First-principles data

r2SCAN+rVV10//rev-vdW-DF2 run on reaction (CH3)2NNH2* → N(CH3)2* + NH2* on Ir(111) precovered with 2.5 Me-amd per nm², 1.61 nm² cell, Me-amd: N,N'-dimethylacetamidinate (remark: the same calculation in rev-vdW-DF2 missed its lab check on clean surfaces' barriers; any barrier to entering the layer is left out) finished: energy of the transition state relative to the gas-phase reactant = -1.10 eV
HSE06-D3//r2SCAN+rVV10 run on O3 on GaAs(100)-(2×2) whose top layer is As dimers, each capped by one H, adsorbed as the whole molecule, 0.78 per square nanometre (remark: not checked against measurements; at best metastable, as a reacted form is lower in r2SCAN+rVV10; a bond of the surface opens) finished: adsorption energy (negative if bound) = -2.21 eV
r2SCAN + one-dimensional multiphonon theory with HSE06 coupling run on α-quartz SiO2, Li–S complex (Li_i–S_O), overall spin moment 0 μB when the defect charge is +1, 1 μB when it is 0 (remark: a lower electronic state was found; one charge is never the lowest (negative U); the pair isn't bound at some charges; one vibration describes it poorly; other routes probably dominate; such values missed their lab check badly, and real capture can be far faster) finished: direct multiphonon capture cross-section at 300 K (hole capture at charge 0) = 5.5e-22 cm²
HSE06 on r2SCAN geometries run on amorphous In-Ga oxide (In:Ga = 1:1), In atom (bonded to 6 O; 3.52 Å from the defect) at an O vacancy holding two H (charge +2; as one H on metal and a hydroxyl; the missing O was bonded to 3 In and 1 Ga; nearest metals In at 2.0 Å, In at 2.2 Å, Ga at 2.4 Å, In at 2.8 Å and In at 3.8 Å) (remark: such values missed their lab check, which had only other elements; a learned potential made the glass) finished: quadrupole coupling C_Q of ¹¹⁵In = -104 MHz
HISS run on c-Si, Se–B complex (Se_Si–B_Si), overall spin moment 0 μB when the defect charge is +1, 1 μB when it is 0 (remark: such values missed their lab check) finished: vertical emission energy if radiative (electron capture at charge +1) = 0.22 eV, vertical photoionization energy (electron release from charge 0) = 0.28 eV, vertical emission energy if radiative (hole capture at charge 0) = 1.14 eV, vertical photoionization energy (hole release from charge +1) = 1.20 eV
LAK on r2SCAN geometries run on amorphous ternary oxide containing indium and zinc in a mole ratio of 2 to 1, In atom (bonded to 6 O; to 5 O without the defect; 2.70 Å from the defect) at interstitial H (charge +1; as a hydroxyl; nearest metals In at 2.6 Å, In at 2.6 Å, In at 2.6 Å, In at 2.7 Å and Zn at 2.8 Å) (remark: such values missed their lab check, which had only other elements; a learned potential made the glass; includes a lasting rearrangement of the glass) finished: quadrupole coupling C_Q of ¹¹⁵In = 257 MHz
optB88-vdW//rev-vdW-DF2 run on cyclo-C(CH2CH3)CH2CH2CH2CH adsorbed on the Co/Si-terminated CoSi2(110) surface (remark: the same calculation in rev-vdW-DF2 missed its lab check on binding energies) finished: harmonic free energy of adsorption at 10 Pa (200 °C) = 0.12 eV, harmonic free energy of adsorption at 10 Pa (300 °C) = 0.41 eV, harmonic free energy of adsorption at 10 Pa (400 °C) = 0.70 eV
one-shot HSE06 on r2SCAN+rVV10 orbitals and geometries run on freestanding ZrO2 membrane with (111) faces and 6 cation layers, derived from the polar oIII polymorph (Pca2_1), polar axis c, with 1 × (OH⁻ added on the positive face and H⁺ added on the negative face), doped with 1 Si for Zr per 46 Å² cell, dopants in the outermost cation layer at the polarization's negative face (remark: the same calculation in r2SCAN+rVV10 missed its lab check; includes a lasting rearrangement of the host) finished: segregation energy from the film's middle (negative if favorable) = -1.413 eV per Si
DD-RSH-CAM run on GaAlSb2 (P-4m2, tetragonal), Ga-site P (P_Ga), chemically ordered alloy (remark: a charge may not be stable; spin-orbit coupling matters here, and is left out) finished: transition level above valence band (+2/+1) = 0.27 eV, transition level below conduction band (+2/+1) = 0.90 eV
HSE06-D3(BJ)//r2SCAN+rVV10 run on β-Si3N4(0001) with NH2 and NH coverages of 6.0 and 6.0 nm⁻², etch step (*N)2(*NH)SnF + HF(g) + H2O(g) → (*N)2SnF2···*NH2 + H2O(g) (HF adding across the Sn-N back bond (to *NH), with H2O as the proton's relay; Sn in place of the reacting Si atom), in-plane cell area of 1.50 nm² (remark: not checked against measurements) finished: co-adsorption energy of both molecules before reaction (negative if bound) = -1.38 eV
PBEsol on r2SCAN geometries run on NbAl3 (I4/mmm, tetragonal), Nb-site W (W_Nb), chemical potentials bounded by the elemental phases or spontaneous vacancy formation, competing compounds not considered (remark: not checked against measurements) finished: solution energy (Nb-rich, W from bulk W) = 1.06 eV, solution energy (Al-rich, W from bulk W) = -0.63 eV
harmonic transition-state theory on r2SCAN+rVV10//rev-vdW-DF2 run on splitting of chemisorbed MoOCl3 into adsorbed MoCl3 and an oxygen adatom on Si-terminated Mo5Si3(110) (remark: the same calculation in rev-vdW-DF2 missed its lab check on barriers; a bond is so stretched that an adsorbate may be little more than its pieces; the barrier may be far too high, as the path may not begin at the reactant's lowest pose) finished: log10 of the forward rate constant in s⁻¹ (200 °C) = 5.8, log10 of the forward rate constant in s⁻¹ (300 °C) = 7.0, log10 of the forward rate constant in s⁻¹ (400 °C) = 7.9
r²SCAN run on Se-substituted BAs (F-43m, As-site dopant fraction 3.12%, dopant concentration 1.1×10²¹ cm⁻³), host at its undoped r2SCAN lattice constants, with an ordered array of neutral impurities (remark: not checked against measurements) finished: change from spin-orbit coupling in the Fermi level's depth in the band (undoped host with as many electrons in rigid bands) = 0.000 eV
r2SCAN-D4/SMD//B3LYP-D4 run on aqueous oxidation of the Si-Si bond of Si(OH)3-Si(OH)3 (a cluster model of silicon) by peracetic acid, microsolvated by 3 additional H2O, c(etchant) = 1 mol/L, oxidation in multiple steps (remark: this method missed its lab check) finished: Gibbs energy of the reactant complex relative to the separated reactants (25 °C) = 3.0 kJ/mol, Gibbs energy of the first transition state relative to the separated reactants (Si-O forms, 25 °C) = 72.1 kJ/mol, Gibbs energy of the intermediate relative to the separated reactants (adduct, 25 °C) = 46.7 kJ/mol, Gibbs energy of the second transition state relative to the separated reactants (Si-O forms, Si-Si breaks, O-O breaks and H transfer, 25 °C) = 38.3 kJ/mol, Gibbs energy of the product complex relative to the separated reactants (25 °C) = -585.4 kJ/mol
HSE06 run on rutile GeO2, O vacancy (V_O), overall spin moment 0 μB when the defect charge is +2, 1 μB when it is +1 (remark: one charge is never the lowest (negative U)) finished: mass-weighted displacement ΔQ between the charge states (+2/+1) = 2.31 amu^½ Å, largest displacement of an atom between the charge states (+2/+1) = 0.21 Å
DD-PBE0 on r2SCAN+rVV10 geometries run on rock-salt MgO:B,Li with 1 B_Mg and 1 Li_Mg in 16 formula units, lowest in energy of the arrangements tried, relaxed to σ_ij = 0, Cm space group (remark: not checked against measurements) finished: calculated band gap = 7.59 eV
ωB97M-V/SMD//B3LYP-D4 run on the aqueous cleavage of the Si-Ge bond of SiH(GeH3)2-GeH3 (a cluster model of SiGe) by NH2O⁻, 3 further explicit waters, etchant at 1 mol/L, associative path (remark: this method missed its lab check) finished: electronic energy of the reactant complex relative to the separated reactants = -30.4 kJ/mol, electronic energy of the first intermediate relative to the separated reactants (adduct) = -53.2 kJ/mol, electronic energy of the second intermediate relative to the separated reactants (with the bond broken and a new group on the center) = -39.8 kJ/mol, electronic energy of the third transition state relative to the separated reactants (H transfer) = 19.1 kJ/mol, electronic energy of the product complex relative to the separated reactants = -102.7 kJ/mol
B2GP-PLYP-D3(BJ)//ωB97X-D3(BJ) run on gaseous Cr(CO)4(SMe2)⁺, doublet, cation of: tetracarbonyl(dimethyl sulfide)chromium (remark: a ground state's spin is unsure) finished: electronic energy of the quartet relative to the doublet = 0.48 eV
r²SCAN run on Ti5Si3 (P6_3/mcm, hexagonal), Zr dissolved, chemical potentials bounded by the elemental phases or spontaneous vacancy formation, competing compounds not considered (remark: this method missed its lab check; this route is in doubt) finished: equilibrium activation energy of diffusion by Ti vacancies, from its most stable site (Ti-rich) = 5.78 eV, equilibrium activation energy of diffusion by Ti vacancies, from its most stable site (Si-rich) = 4.48 eV
HSE06 run on Ni on Si's site near the interface of pseudomorphic Si0.75Ge0.25 on Si(001), 2.1 Å into the Si0.75Ge0.25 from interface 1, site bonded to 4 Si (remark: one site in one model) finished: transition level above valence band of Si0.75Ge0.25 (0/-1) = 0.41 eV, transition level below conduction band of Si0.75Ge0.25 (0/-1) = 0.51 eV, transition level above valence band of Si (0/-1) = 0.67 eV, transition level below conduction band of Si (0/-1) = 0.46 eV, transition level above valence band of Si0.75Ge0.25 (-1/-2) = 0.78 eV, transition level below conduction band of Si0.75Ge0.25 (-1/-2) = 0.13 eV
PBEsol + Landauer transport run on Si-decorated Σ9 (114)[1-10] symmetric tilt grain boundary in fcc Rh, on Rh sites, solute coverage 3.26 atoms/nm² (remark: the same calculation in r2SCAN missed its lab check on pure metals' clean boundaries; may not be converged) finished: specific resistance added to the clean boundary's = 0.049 fΩ m², specific resistance = 0.468 fΩ m², mean electron reflection probability = 52.4 %, Landauer conductance per area = 1.121 ×10¹⁵ S/m²
harmonic transition-state theory on rev-vdW-DF2 run on elementary step cyclo[C(CH2CH2)CHCHCHCH]* → cyclo[C(CHCH2)CHCHCHCH]* + H* on the Al/Ru-terminated RuAl(110) surface (remark: this method missed its lab check on barriers) finished: log10 of the forward rate constant in s⁻¹ (200 °C) = 11.5, log10 of the forward rate constant in s⁻¹ (300 °C) = 11.8, log10 of the forward rate constant in s⁻¹ (400 °C) = 11.9, log10 of the backward rate constant in s⁻¹ (300 °C, per site at unit coverages) = 4.9
HSE06 run on diamond (C), Be–Be complex (Be_C–Be_C), charge 0, spin 1, about C3v symmetry, nucleus: Be with 6 C at 1.60 to 2.04 Å and 1 Be at 1.86 Å, part of the defect, 3.12 Å from the atom with the most spin finished: net p spin on the atom (in its PAW sphere) = 0.049 electrons
r²SCAN run on RhAl (Pm-3m, cubic), one P atom captured by the Al monovacancy, P coordinated by 8 Rh and 6 Al, vacancy formation energy included, P referenced to P2 gas and removed Al to elemental Al (remark: not checked against measurements) finished: solution energy (without zero-point energy) = 1.84 eV, solution energy (with zero-point energy) = 1.86 eV
HSE06 run on HfZrO4 (Pc), Sr on Hf's site next to a vacancy of O, polar orthorhombic phase, Hf and Zr in alternate (001) planes, charge +1, spin 1/2, on the O site with 2 Hf and 1 Zr at a mean 2.11 Å, about C1 symmetry, nucleus: Zr with 7 O at 2.06 to 2.29 Å, 2.09 Å from the atom with the most spin (remark: this charge is never the stable one) finished: quadrupole coupling eQVzz/h of ⁹¹Zr = 28.4 MHz, field-gradient asymmetry η = 0.70, net spin on the atom (in its Voronoi cell) = -0.015 electrons, net s spin on the atom (in its PAW sphere) = -0.003 electrons, net p spin on the atom (in its PAW sphere) = -0.001 electrons, net d spin on the atom (in its PAW sphere) = -0.011 electrons
r2SCAN on r2SCAN+rVV10 geometries run on bare (101) surface of anatase TiO2, surface O atom (bonded to 2 Ti, and to Al of the adsorbate; 0.1 Å above the adsorbate-free surface's top heavy atom; one of 2 alike) beside the adsorbed product of the step AlMe2* → AlMe* + Me* (earlier: AlMe3 monomer dissociates at its bond to Me), at a coverage of 0.86/nm² (remark: the product may have lower forms) finished: Bader charge of O (ground state) = -1.36 e, Bader charge of O (with the core hole, counting its charge) = -0.83 e, range of the initial-state O 1s shifts over the like atoms (highest less lowest) = 0.27 eV
PBEsol run on Ru(0001) with no preadsorbed species, band of the antisymmetric W-C stretch of C bonded to O and W (one mode per cell) at the reacting site before the step W(CO)5* → W(CO)4* + CO* (earlier: W(CO)6 dissociates at its bond to CO), simulation cell of 1.0 nm² (remark: not checked against measurements) finished: infrared intensity (per cell, field normal to the surface) = 0.4 km/mol
B3LYP-D4/C-PCM run on Si-Si bond breaking in Si(OH)2-Si by H2O with NH3 assistance, edge site, ten-atom Si cage with H termination, (100)-face cluster model, aqueous, 3 additional explicit water molecules, 1 M etchant, associative mechanism (remark: this method missed its lab check) finished: Gibbs energy rise at 25 °C (between the two points that set ωB97M-V's barrier) = 65.3 kJ/mol
optB88-vdW//rev-vdW-DF2 run on surface reaction Ni(tmeda)Cl2(a) + Al(C2H5)2(a) → Ni(tmeda)Cl(a) + Al(C2H5)2Cl(a) on a slab of Al-terminated NiAl(100), tmeda: tetramethylethylenediamine (remark: the same calculation in rev-vdW-DF2 missed its lab check; further bonds break past the saddle) finished: activation barrier from the separately adsorbed reactants = 0.28 eV
r2SCAN+rVV10 run on nonpolar orthorhombic Pbcn polymorph of HfO2 at an La cation fraction of 6.25% and a compensating O-vacancy site fraction of 1.56%, in-plane lattice fixed to the polar phase's (111) plane at +1% biaxial strain, most stable orientation of this phase, one Hf30La2O63 special quasirandom structure finished: volume per cation site = 35.80 Å³, mean in-plane stress (positive if tensile) = 0.9 GPa
PBE0-D3(BJ)//ωB97X-D3(BJ) run on silyl-transfer reaction Ti(CH3)Cl3 + SiH2Cl2 → Ti(SiHCl2)(CH3)Cl2 + HCl in the gas phase (remark: not checked against measurements; the saddle lies below the separated products) finished: activation enthalpy at 298 K (from separated reactants, singlet path) = 165.8 kJ/mol
r2SCAN on HSE06 geometries run on 4H-SiC (P63mc), Be on Si's site next to N on C's site, 4H polytype, charge 0, spin 1/2, on the hexagonal site of C and the hexagonal site of Si, about Cs symmetry, nucleus: Be with 2 C at 1.81 to 1.82 Å and 1 N at 1.89 Å, part of the defect, 2.22 Å from the atom with the most spin (remark: the sign means little, as η is near 1) finished: quadrupole coupling eQVzz/h of ⁹Be = 1.25 MHz